Ga4Ge3SiSe4 in #166 was studied in r2SCAN+D4, where its formation energy equals -0.4 eV per atom.